First-principles data

## orthorhombic KC (#71), (100) facet, film thickness 9.3 Å
GGA-PBEsol results
ionization potential: 3.79 eV

## monoclinic GeSi2N4 (#11), (010) facet, film thickness 7.4 Å
HSE06@PBE results
ionization potential: 6.72 eV

## trigonal PtSeTe (#156), (11-20) facet, film thickness 3.9 Å
GGA-PBE results
ionization potential: 4.33 eV

## In2TeSe (R3m), sheet, 2 layers
r²SCAN+D3(BJ) results
remark: doubtful
ionization potential: 5.29 eV